formula & symmetry & method & result \\
\hline
Mn3Si & Fm-3m & PBEsol+DMFT & largest lasting moment of a d shell in the paramagnet 2.243 μB; largest instantaneous moment of a d shell 2.712 μB \\
Pt2Ag5 & C2/m & r²SCAN & volume 16.6 Å³ per atom \\